Calculated properties

A neutral C interstitial in RuO2 (space group P42/mnm) (24-atom cell, Ru-rich) was studied in vdW-DF-cx (remark: doubtful: it includes the strain energy of another functional's geometry), where its formation energy equals 3.15 eV.